DFT results

## InTlF₆ (P3)
PET-MAD-S 1.6 (machine-learned potential) results
remark: doubtful: it relaxed to a cell whose proportions differ from the given one's by over 8%
formation enthalpy: -2.41 eV atom⁻¹